Simulation summary

When Al2W3Sc2Si2 (Pnma) is calculated with r2SCAN meta-GGA, the magnetic moment is 0.00 μB/atom. When TiTe5 (Cmcm) is calculated with rev-vdW-DF2, the magnetic moment is 0.00 μB/atom. We ran r²SCAN+rVV10 on Ga3AlSb4 (P-43m) and found that its magnetic moment is 0.00 μB/atom. When Sn8Cd7HfSb8As8 (P1) is calculated with r²SCAN+rVV10, the magnetic moment is 0.00 μB/atom. We ran r2SCAN meta-GGA on PdFe3 (Fm-3m) and found that its magnetic moment is 2.31 μB/atom. We ran r2SCAN meta-GGA on Al5Ir3La2 (Ibam) and found that its magnetic moment is 0.00 μB/atom. We ran r2SCAN meta-GGA on antiperovskite Ni3MgC (remark: the magnetic order is undecided) and found that its magnetic moment is 0.11 μB/atom. When alpha-arsenic selenide is calculated with r²SCAN+D4, the magnetic moment is 0.00 μB/atom.